Within ωB97M-V//ωB97X-D3(BJ), the gas-phase reaction HfCp2Cl2 + SiH3OSiOSiH3 → Hf(SiCl(OSiH3)2)Cp2Cl (second reactant: a molecular model of a twofold Si, which is a silylene; surface modeled: silica) (remark: not checked against measurements) is found to have an activation enthalpy at 298 K relative to the separated reactants on the singlet surface of -19.6 kJ/mol.